Simulation summary

amorphous gallium-zinc oxide (1:1 Ga:Zn), O atom (bonded to 1 Ga and 3 Zn at 1.90 to 2.05 Å), melt-quench model no. 5, without defects
functional: r2SCAN with semicore states
remark: such values missed their lab check; a learned potential made the glass
C_Q (e²qQ/h) of ¹⁷O: 1.25 MHz

dissociation step Si$_2$H$_6$(ad) → 2 SiH$_3$(ad) on Ir(111) initially covered with 3.1 × 10¹⁴ acac per cm², 1.61 nm² cell, acac: acetylacetonate
functional: harmonic transition-state theory on optB88-vdW//rev-vdW-DF2
remark: the same calculation in rev-vdW-DF2 missed its lab check on clean surfaces' barriers; the layer has a lower arrangement that the search missed; the layer rearranges into a higher form than its reference, and a lower one may exist; the search may have missed a lower arrangement of the layer; the path may rise further; any barrier to entering the layer is left out; only an estimate, as no saddle converged
log10(reaction probability per collision from the gas) at 300 °C, site blocking by the layer ignored: -6.6

quartz-type GeO$_2$, $\mathrm{Y_{Ge}}$–$\mathrm{H_{i}}$ pair, charge +1, spin 1/2, about C1 symmetry, nucleus: Ge with 4 O at 1.72 to 1.79 Å, 1.79 Å from the atom with the most spin
functional: HSE
remark: a lower, rearranged state exists
⁷³Ge NQCC (eQV_zz/h): 16.9 MHz
η: 0.87
Voronoi spin population of the atom: -0.007 electrons
N$_s$↑ − N$_s$↓ in the atom's PAW sphere: -0.008 electrons
atomic p spin population ρ$_p$ (PAW sphere): -0.014 electrons
d-projected spin magnetization within the atom's PAW sphere: 0.007 electrons

vacuum-separated ZrO$_2$ (101) slab containing 6 cation planes and constructed from the tetragonal structure (space group P42/nmc), indices based on a 3.6 × 3.6 × 5.2 Å cell, adsorbate-free, 1 Hf on the Zr sublattice per 45 Å² cell, dopants in the second cation plane from the surface
functional: r2SCAN+rVV10
remark: not checked against measurements
average bond-vector change from doping in cation layer 1, counting from the doped side: 0.05 angstrom
average bond-vector change from doping in cation layer 2, counting from the doped side: 0.02 angstrom
average bond-vector change from doping in cation layer 3, counting from the doped side: 0.01 angstrom
average bond-vector change from doping in cation layer 4, counting from the doped side: 0.00 angstrom
average bond-vector change from doping in cation layer 5, counting from the doped side: 0.00 angstrom
average bond-vector change from doping in cation layer 6, counting from the doped side: 0.01 angstrom

monoclinic HfO2 (P21/c), Ca on Hf's site next to interstitial F, net spin 1 μB at charge -2 and 0 μB at charge -3, in a metastable form at charge -3
functional: DD-r2SCAN
remark: one charge is never the lowest (negative U); the host also self-traps holes; such barriers missed their lab check, and real ones can be far lower
Marcus barrier height for hole trapping at the defect with charge -3: 0.17 eV

additional He atom in a-Ta$_4$N$_5$, in one cell, at the most stable site, with nearby atoms N 2.29, N 2.32, N 2.42, N 2.46, N 2.48, N 2.49, Ta 2.63, Ta 2.67, Ta 2.79, Ta 2.81, Ta 3.10, Ta 3.23, Ta 3.23 Å away, without zero-point energy
functional: r²SCAN
remark: not checked against measurements; a cell of the glass isn't fully settled; a learned potential made the glass
lowest solution energy per atom vs. He gas: 0.88 eV

bare Ta(110), ordered monolayer of the sulfonic acid C18H38O3S (R-SO3H → RSO3* + ½ H2, R = octadecyl), 5.21 molecules per nm², 2 per cell
functional: rev-vdW-DF2
remark: this kind of calculation missed its lab check; such changes were mostly too negative
work function change upon coating: -3.08 eV

interstitial oxygen close to the interface of a-HfO$_2$ on 1L WS$_2$, 0.1 Å into the monolayer WS2 from interface 1, bonded to 1 S at charge 0, bonded to 1 H + 1 Hf at charge -2
functional: HSE06+D3(BJ)
remark: one site in one model; the defect moves or rebonds away from this site
total spin magnetisation in charge state -2: 0.00 μ_B
O–H bond length, the shortest bond of the O atom, in charge state -2: 0.982 angstrom
intrinsic atomic orbital charge, O atom, q = -2: -0.83 e

Mg-Hf codoped zincblende Al$_{0.75}$Sc$_{0.25}$N with 2.08% and 2.08% of the cations replaced, respectively, cell and ions relaxed to zero stress, single Al$_{34}$Sc$_{12}$HfMgN$_{48}$ SQS cell
functional: HSE06 on r2SCAN+rVV10 geometries
remark: this method missed its lab check
calculated electronic band gap (counting any defect levels): 3.8 eV

Au (Fm$\bar{3}$m), antimony impurity atoms dissolved
functional: optB86b-vdW on r2SCAN geometries
remark: the same calculation in r2SCAN missed its lab check on differences between solutes
equilibrium activation enthalpy of vacancy-assisted diffusion, with its most stable site as the zero of energy: 1.06 eV

H-passivated Ge(001)-(2×1), reaction Si2H6(g) + H* → Si2H5* + H2(g) (exchange with a surface group; the molecule's Si atom gives one of its own H atoms to the leaving group, and takes the surface's) at a surface Sn atom next to Ge, 2.56 nm² surface cell
functional: ωB97M-V//r2SCAN+rVV10
remark: not checked against measurements
ΔE‡ (from the adsorbed state): 2.32 eV
ΔE$_{TS}$ with reactants at infinite separation as reference: 1.85 eV
reverse barrier from the adsorbed products: 2.45 eV
overall kinetic barrier for reaction and desorption (largest cumulative climb between any state and a later one): 2.32 eV

zinc-blende GaP (F$\bar{4}$3m), $\mathrm{N_{P}}$–$\mathrm{O_{P}}$ pair, charge 0, Cs symmetry, atom: the defect's O, with 3 Ga as neighbours
functional: r²SCAN
maximum eigenvalue of the atom's 3×3 on-site Hessian block (all other atoms frozen): 10.4 eV/Å²
second-largest eigenvalue of the single-atom Hessian (all other atoms frozen): 9.49 eV/Å²
on-site force constant along the softest direction (all other atoms fixed): 3.32 eV/Å²

the reactant complex of the gas-phase ligand exchange Zr(C2H5)F3 + Zn(C2H5)2 → Zr(C2H5)2F2 + Zn(C2H5)F, singlet
functional: PBE0-D3(BJ)//ωB97X-D3(BJ)
remark: not checked against measurements
ΔH_298 with respect to the isolated reactants: -15.0 kJ/mol

encounter complex of Co(CO)$_3$ and HBr en route to the oxidative-addition product CoHBr(CO)$_3$ in the gas phase, doublet spin state
functional: ωB97X-D3(BJ)
Br–H distance (bond broken in the reaction): 1.43 angstrom
Mayer bond order of the Br–H bond broken in the reaction: 0.95
Co–Br distance (bond formed in the reaction): 2.45 angstrom
Co-Br MBO (bond formed on reaction): 0.41
Co–H distance (bond formed in the reaction): 3.13 angstrom
Co-H MBO (bond formed on reaction): 0.00

amorphous InGaZnO$_4$ with a low mass density of 4.75 g cm⁻³, O atom (bonded to 2 In and 1 Ga; 3.99 Å from the defect) at interstitial H (charge +1; as a hydroxyl; nearest metals Ga at 2.4 Å, Zn at 2.6 Å, In at 2.7 Å, Ga at 3.2 Å and Zn at 3.3 Å)
functional: r²SCAN
remark: such values missed their lab check; a learned potential made the glass; includes a lasting rearrangement of the glass
C_Q (e²qQ/h) of ¹⁷O: 6.40 MHz
quadrupole asymmetry parameter η: 0.21

acac dissociation from adsorbed Al(acac)(CH$_3$)$_2$ to Al(CH$_3$)$_2$* + acac* on Mo(321), acac: acetylacetonate
functional: harmonic transition-state theory on RPBE//rev-vdW-DF2
200 °C forward rate constant, log10(k/s⁻¹): 12.8
300 °C forward rate constant, log10(k/s⁻¹): 12.8
400 °C forward rate constant, log10(k/s⁻¹): 12.8
log10 of the reverse rate coefficient in s⁻¹ per surface site at 300 °C, for unit coverages of the reacting species: 11.6
reactive sticking coefficient at 300 °C (log10): 0.0

clean (0001)-oriented α-Al$_2$O$_3$ surface, surface O atom (bonded to 2 Al, and to Si of the adsorbate; 0.2 Å above the adsorbate-free surface's top heavy atom; one of 2 alike) beside the adsorbed product of the step SiCl3* → SiCl2* + Cl* (earlier: Si2Cl6 dissociates at its bond to SiCl3; SiCl3 = trichlorosilyl), adsorbed at an areal density of 0.73/nm²
functional: PBEsol ΔSCF on r2SCAN+rVV10 geometries
remark: its lab check passed, but had no case like this; the product may have lower forms
E$_B$(O 1s) (adsorbate-free surface E$_{vac}$ = 0, calibrated to one experimental line): 537.24 eV
O 1s BE shift from the substrate signal: 1.77 eV

beta-Ga2O3 (C2/m), W on Ga's site, charge +1, spin 1, on the Ga site with 6 O at a mean 2.00 Å, about C1 symmetry, nucleus: Ga with 6 O at 1.91 to 2.13 Å, 3.13 Å from the atom with the most spin
functional: DD-PBE0 on HSE06 geometries
e²qQ/h for ⁶⁹Ga: 9.61 MHz
Voronoi spin population of the atom: 0.012 electrons

near-interfacial V_Si center in a HfO$_2$-on-Si(001) stack, 1.7 Å inside the Si from Si/HfO$_2$ interface 1 (top (001) face of Si), site with 4 bonds to Si
functional: TASK
remark: one site in one model; one charge is only metastable; the defect moves or rebonds away from this site; includes a wider rearrangement of the stack; the carrier is trapped on other atoms nearby; not converged with the cell's size; the same calculation in HSE06 missed its lab check
energy of the 0/-2 charge transition level above the valence-band maximum of silicon: 1.19 eV

N_O near the a-Al$_2$O$_3$/a-InGaZnO$_4$ interface, a-InGaZnO$_4$ side, 2.7 Å from interface 2, local coordination 1 Ga + 2 In + 1 Zn
functional: r²SCAN
remark: one site in one model; shallow levels aren't counted; the defect moves or rebonds away from this site; includes a wider rearrangement of the stack; a more oxidized form may be more stable
equilibrium charge state for E$_F$ = E$_{VBM}$ of a-InGaZnO$_4$: 5 e
q at E$_F$ = E$_{CBM}$ of amorphous InGaZnO$_4$: -1 e

α-cristobalite SiO$_2$(101) with a single-silanol density of 4.9 nm⁻², band of the O-H stretch of hydrogen-bonded OH bonded to Mo (one mode per cell) at the reacting site after the step O-MoCl3(OH)* + H2O → O-MoCl2(OH)2* + HCl (earlier: MoCl5 binds at O-H and loses Cl as HCl, then H2O replaces the grafted group's Cl with OH, releasing HCl), cell area 1.6 nm²
functional: GGA-PBEsol
remark: the product may have lower forms
average length of the stretching bonds: 1.033 angstrom

amorphous In-Ga-Zn oxide (In:Ga:Zn = 2:1:3), O atom (bonded to 4 Zn; 3.30 Å from the defect) at an O vacancy holding one H (charge -1; as H on metal; the missing O was bonded to 1 Ga and 3 Zn; nearest metals Ga at 1.8 Å, Zn at 1.9 Å, Zn at 2.5 Å, Zn at 2.9 Å and Zn at 3.3 Å)
functional: HSE06 on r2SCAN geometries
remark: such values missed their lab check; a learned potential made the glass; it may ionize in a larger cell; metals trap two of the electrons, and in HSE06 such forms are almost never as stable as charge +1
C_Q (e²qQ/h) of ¹⁷O: 2.65 MHz

bare TiSi$_2$ (001) substrate (C54 phase), C atom (bonded to H and 2 C, and to Ti of the surface; one of 3 alike) of intact adsorbed Pt(MeCp)Me3, adsorbed at an areal density of 0.64/nm²
functional: RPBE ΔSCF on r2SCAN+rVV10 geometries
remark: not checked against measurements; the thin slab distorts; the surface is metastable, as it has a lower form; partly dissociated, with a bond stretched by over 18%; at best metastable, as a reacted form is lower
core-level C 1s binding-energy shift (relative to C bonded to H, 2 C and Pt in gaseous Pt(MeCp)Me3, a mean over 3 such atoms, after adding the adsorbate-free surface's work function): -2.04 eV

c-Si, $\mathrm{C_{Si}}$–$\mathrm{C_{Si}}$ pair, overall spin moment 1 μB when the defect charge is -1, 0 μB when it is -2
functional: DD-r2SCAN + one-dimensional multiphonon theory with HSE06 coupling
remark: the pair isn't bound at some charges; such values missed their lab check badly, and real capture can be far faster
electron trapping cross-section at 300 K, direct multiphonon mechanism, trap charge -1 before capture: 1.2e-16 cm²